Sr2FeAlO6 (P4/mmm), Ge substituting for Al, 1 in 4 by GGA-PBEsol (remark: doubtful) → density of states N(E) averaged over approximately EF ± 0.4 eV 0.265 states/eV per atom, spin polarisation near the Fermi level -6.76 %, total magnetization of the cell 13.31 Bohr magnetons
orthorhombic TiAl₂ intermetallic (Pmmn, no. 59), neutral Ti monovacancy (V_Ti), 24 atoms per supercell by LDA → density of states N(E) averaged over approximately EF ± 0.4 eV 0.737 states/eV per atom